Zn4MgO5 (#156) / harmonic phonons in HSE06 (as a correction to r²SCAN's) / one-dimensional root-mean-square displacement of oxygen at 298 K (HSE06): 0.082 Å / average O phonon frequency (HSE06): 450 cm⁻¹
4H-zinc monosulfide / r²SCANh / formation enthalpy: -1.03 eV per atom; vs observed: ZnS (β, F-43m): formation enthalpy -203 kJ/mol